Simulation summary

With DFT-r2SCAN, we obtain for orthorhombic TaAuZn$_{2}$ (Cmmm) a unit cell dimension a of 4.067 Å, a lattice parameter b of 4.066 Å, a length of lattice vector c of 7.595 Å, a density of 13.45 g/cm^3, a mean NN distance of 2.764 Å and a mean bond length at the Au site for 12-fold coordination of 2.790 Å. With PBEsol+D3, we obtain for bismuth replacing arsenic (Bi$_{\mathrm{As}}$) (site 1 of 3) in rhombohedral ordered GaP$_{0.2}$As$_{0.6}$Sb$_{0.2}$ (R3m) (1 in 12) (remark: doubtful: it includes the strain energy of another functional's geometry) a substitution energy of 1.00 eV. With DFT-PBEsol, we obtain for La8SiGeP4Se2 (P-1) an enthalpy of formation of -1.48 eV per atom. With DFT-r2SCAN, we obtain for a (100)-oriented tetragonal BaScP surface (P4/nmm) (10.5 Å film) an electronic density of states near the Fermi level (within about 0.2 eV) of 1.152 states/eV per atom.